We ran transition-state theory on optB88-vdW//r²SCAN+rVV10 on the reaction HfCp(NMe2)3 → C11H22HfN3* + H* (by C-H scission; HfCp(NMe2)3 = (cyclopentadienyl)tris(dimethylamido)hafnium) at a full inhibitor layer of (dimethylamino)trimethylsilane (bound by SiMe3(NMe2) → SiC5H14N* + ½ H2; 1.9 per nm²) on bare (0001) face of ruthenium (supercell area 1.57 nm², p_gas = 10 Pa) (remark: not checked against measurements; an unconfirmed saddle; the inhibitors move aside, over an unknown barrier; with estimated vibrations) and found that its Arrhenius activation energy for reaction from the adsorbed state (250 °C) is 1.02 eV and its log10 of the rate constant from the adsorbed state in s⁻¹ at 250 °C is -1.4.
When the reaction [C8H17S]* + HfCp(NMe2)3 → NMe2* + [C8H17S]Hf(C5H5)(NMe2)2 (HfCp(NMe2)3 = (cyclopentadienyl)tris(dimethylamido)hafnium) at a full inhibitor layer of 1-octanethiol (bound by OctSH + OH* → C8H17S* + H2O; 4.2 per nm²), less one molecule per cell, on amorphous HfO2 with 6.7 OH per nm² (1.19 nm² cell, gas at 10 Pa) is calculated with transition-state theory on HSE06-D3(BJ)//r²SCAN+rVV10 (remark: not checked against measurements; from a constrained structure, not a true saddle; one patch of a glass that a learned potential made; with estimated vibrations), the Arrhenius activation energy for reaction from the adsorbed state (250 °C) is 1.31 eV, the log10 of the rate constant from the adsorbed state in s⁻¹ at 250 °C is -4.6, the log10 of the reverse rate constant in s⁻¹ at 250 °C is 3.7 and the log10 of the reactive uptake coefficient at 250 °C is -16.4.
When the reaction Hf(OiPr)4 → C12H27HfO4* + H* (by C-H scission; Hf(OiPr)4 = tetraisopropoxohafnium) on bare (111) face of copper (supercell area 1.48 nm², p_gas = 10 Pa) is calculated with transition-state theory on optB88-vdW//r²SCAN+rVV10 (remark: r2SCAN+rVV10 missed its lab check on sticking probabilities), the Arrhenius activation energy for reaction from the adsorbed state (250 °C) is 0.86 eV, the log10 of the rate constant from the adsorbed state in s⁻¹ at 250 °C is 4.1, the log10 of the reverse rate constant in s⁻¹ at 250 °C is 10.0 and the log10 of the reactive uptake coefficient at 250 °C is -0.1.
We ran transition-state theory on r²SCAN+rVV10 on the reaction CH3S* + H2 → MeSH + H* at a full inhibitor layer of methanethiol (bound by MeSH → CH3S* + ½ H2; 6.2 per nm²) on clean (100)-oriented TiN surface (supercell area 1.78 nm², p_gas = 10 Pa) (remark: this method missed its lab check on layers' densities and losses) and found that its Arrhenius activation energy for reaction from the adsorbed state (250 °C) is 0.86 eV, its lg(A/s⁻¹) for the forward reaction of the adsorbed reactant, T = 250 °C is 12.8, its log10 of the rate constant from the adsorbed state in s⁻¹ at 250 °C is 4.5, its log10 of the reverse rate constant in s⁻¹ at 250 °C is 10.7, its activation energy from the local Arrhenius slope for gaseous product desorption at 250 °C is 0.85 eV and its log10 of the product desorption prefactor in s⁻¹ (250 °C) is 16.9.